* CaYbBr₄ in Cmmm, orthorhombic: r2SCAN+rVV10 first-neighbor distance r(Yb–Br) 2.87 angstrom, first-neighbor distance r(Ca–Br) 2.88 angstrom